Computed values

At the rev-vdW-DF2 level, C absorbed interstitially just beneath the Ti5Si3(0001) surface with Si/Ti termination (C: 2.1 at./nm², strongest-binding site 2.15–4.3 Å deep) shows a vibrational frequency of C in the fixed host (lowest of three modes) of 525 cm⁻¹, a vibrational frequency of C in the fixed host (middle of three modes) of 540 cm⁻¹ and a vibrational frequency of C in the fixed host (highest of three modes) of 541 cm⁻¹. According to r²SCAN, an additional C atom in a-W2C (in one cell, at the highest saddle of the easiest endless path, with nearby atoms W 1.91, W 1.92, W 2.10, W 2.40 Å away) (remark: a learned potential made the glass; no mode is imaginary here, as the unstable one also moves the host) has a vibrational frequency of C in the fixed host (lowest of three modes) of 367 cm⁻¹, a vibrational frequency of C in the fixed host (middle of three modes) of 500 cm⁻¹ and a vibrational frequency of C in the fixed host (highest of three modes) of 964 cm⁻¹.